Formula & Symmetry & Case & Functional & Remark & Result \\
\hline
CdSiN$_{2}$ & No. 160 & +1% biaxial strain in (0001), no Poisson relaxation & r²SCAN & - & strain energy per atom 2.345 meV atom⁻¹; mean in-plane normal stress in the tension-positive convention 3.169 GPa \\
anti-Ruddlesden-Popper Ba4Sb2O & I4/mmm & -1.5% uniaxial strain along [110] & PBE+D3(BJ) & - & theoretical band gap E$_{g}$ 0.83 eV \\
CuCaOS & No. 47 & - & PBE+U & doubtful & electronic DOS in a window of about ±0.2 eV centered on the Fermi energy 0.286 states/eV per atom \\
PbCd$_{2}$BeSe$_{4}$ & No. 25 & cell parameters taken from BeCd$_{2}$HgSe$_{4}$ & HSE06@PBE & - & theoretical band gap E$_{g}$ 1.22 eV \\
Dy2Cr3Mn9Ge12 & P2 & - & GGA-PBE & - & E$_{form}$ -0.27 eV atom⁻¹ \\
ordered Si$_{0.75}$Ge$_{0.25}$ & No. 156 & P = 1.5 GPa & GFN1-xTB (tight binding) & - & V/N 22.2 Å^3/atom \\
PbHgLa$_{2}$Si$_{2}$ & No. 44 & - & MACE-MPA-0 (machine-learned potential) & doubtful: it relaxed to a cell whose proportions differ from the given one's by over 8% & E$_{form}$ -0.41 eV atom⁻¹ \\
Ti$_{6}$HfC$_{2}$N$_{5}$ & No. 160 & -3.6% (0001) biaxial strain & MACE-MPA-0 (machine-learned potential) & - & V/N 9.6 Å^3/atom \\
Zr2TiO6 & P-3m1 & - & PET-MAD-S 1.6+D3(BJ) (machine-learned potential) & - & V/N 10.3 Å^3/atom \\
Sn$_{3}$P$_{4}$ & No. 176 & - & LDA & - & lowest zone-center optical phonon frequency (negative if imaginary) -146.2 cm^-1 \\
Hg$_{2}$CdSeTe$_{2}$ & No. 156 & - & Stillinger-Weber (force field) & without LO-TO splitting & highest Γ-point phonon frequency 237 cm^-1 \\
NiMgO$_{2}$ & No. 12 & -0.75% (001) biaxial strain & rigid-ion Morse (force field) & - & strain energy per atom 1.180 meV atom⁻¹; mean in-plane normal stress in the tension-positive convention -2.765 GPa \\